First-principles data

1. orthorhombic ZrCaO₃ in Pnma, +0.8% [010] uniaxial strain: DFT-HSE06 optical absorption threshold at 10 per micron 5.910 eV, reflectance R at λ = 589 nm 11.28 %, index of refraction at 589 nm 2.011, optical extinction coefficient at a wavelength of 589 nm 0.000, index of refraction at 193 nm 2.798, optical extinction coefficient at a wavelength of 193 nm 0.466; vs experimental value: unstrained ZrCaO3 (orthorhombic perovskite, Pnma): refractive index = 2.06 (at 589 nm, greatest principal value)
2. hexagonal BiF₃ (bismuth fluoride) in P6₃/mmc, 5 GPa: DFT-r2SCAN optical absorption threshold at 10 per micron 6.035 eV, reflectance R at λ = 589 nm 10.16 %, index of refraction at 589 nm 1.936, optical extinction coefficient at a wavelength of 589 nm 0.000, index of refraction at 193 nm 2.927, optical extinction coefficient at a wavelength of 193 nm 0.951; vs experimental value: BiF3 (phase not stated) at ambient pressure: refractive index = 1.74 (at 589 nm)
3. monoclinic Ca₂SnZnO₄ (calcium tin zinc oxide) in P2/m, 16 GPa: DFT-HSE06 optical absorption threshold at 10 per micron 2.459 eV, reflectance R at λ = 589 nm 22.31 %, index of refraction at 589 nm 2.779, optical extinction coefficient at a wavelength of 589 nm 0.169, index of refraction at 193 nm 2.616, optical extinction coefficient at a wavelength of 193 nm 0.968
4. trigonal PbMg₂Cl₆ (lead magnesium chloride) in P3̄1m, +2.25% [11̄00]/[112̄0] shear strain: DFT-PBEsol optical absorption threshold at 10 per micron 4.192 eV, reflectance R at λ = 589 nm 12.26 %, index of refraction at 589 nm 2.077, optical extinction coefficient at a wavelength of 589 nm 0.000, index of refraction at 193 nm 1.308, optical extinction coefficient at a wavelength of 193 nm 0.771
5. Li3N in P6/mmm: mTASK optical absorption threshold at 10 per micron 2.787 eV, reflectance R at λ = 589 nm 15.10 %, index of refraction at 589 nm 2.271, optical extinction coefficient at a wavelength of 589 nm 0.000, index of refraction at 193 nm 0.763, optical extinction coefficient at a wavelength of 193 nm 0.787; vs experimental value: refractive index = 2.12 (at 589 nm, only one index listed)
6. cubic BN in F4̄3m, +2.4% [110]/[001] shear strain: DFT-HSE06 optical absorption threshold at 10 per micron 10.47 eV, reflectance R at λ = 589 nm 11.54 %, index of refraction at 589 nm 2.029, optical extinction coefficient at a wavelength of 589 nm 0.000, index of refraction at 193 nm 2.193, optical extinction coefficient at a wavelength of 193 nm 0.000; vs experimental value: unstrained BN (cubic, F-43m): refractive index = 2.097 (at 712.5 nm, 300 K)
7. trigonal Pb₂Cd₂Se₃Te in P3m1: TASK optical absorption threshold at 10 per micron 2.753 eV, reflectance R at λ = 589 nm 20.31 %, index of refraction at 589 nm 2.641, optical extinction coefficient at a wavelength of 589 nm 0.019, index of refraction at 193 nm 1.742, optical extinction coefficient at a wavelength of 193 nm 1.833
8. orthorhombic Pb₃MgSe₂Te₂ in Cmmm: SCAN optical absorption threshold at 10 per micron 1.665 eV, reflectance R at λ = 589 nm 53.55 %, index of refraction at 589 nm 5.726, optical extinction coefficient at a wavelength of 589 nm 2.016, index of refraction at 193 nm 1.325, optical extinction coefficient at a wavelength of 193 nm 1.323
9. tetragonal Ag₂Li₂TiS₄ (silver lithium titanium sulfide) in I4̄2m, -1% [001] uniaxial strain: DFT-HSE06 optical absorption threshold at 10 per micron 3.348 eV, reflectance R at λ = 589 nm 17.27 %, index of refraction at 589 nm 2.422, optical extinction coefficient at a wavelength of 589 nm 0.000, index of refraction at 193 nm 1.474, optical extinction coefficient at a wavelength of 193 nm 0.972
10. monoclinic Sb₂STe₂ in P2/m, +1% [010] uniaxial strain: r²SCAN+D3(BJ) optical absorption threshold at 10 per micron 0.945 eV, reflectance R at λ = 589 nm 62.18 %, index of refraction at 589 nm 5.148, optical extinction coefficient at a wavelength of 589 nm 4.080, index of refraction at 193 nm 0.971, optical extinction coefficient at a wavelength of 193 nm 1.521
11. rhombohedral InZnAsSe in R3m, +3% isotropic strain within the (0001) plane: DFT-r2SCAN optical absorption threshold at 10 per micron 2.038 eV, reflectance R at λ = 589 nm 29.75 %, index of refraction at 589 nm 3.319, optical extinction coefficient at a wavelength of 589 nm 0.493, index of refraction at 193 nm 1.769, optical extinction coefficient at a wavelength of 193 nm 2.095
12. cubic CaTiO3 in Pm-3m: DFT-HSE06 optical absorption threshold at 10 per micron 4.185 eV, reflectance R at λ = 589 nm 15.30 %, index of refraction at 589 nm 2.285, optical extinction coefficient at a wavelength of 589 nm 0.000, index of refraction at 193 nm 1.929, optical extinction coefficient at a wavelength of 193 nm 1.356; vs experimental value: CaTiO3 (perovskite, Pnma): refractive index = 2.34 (natural mineral)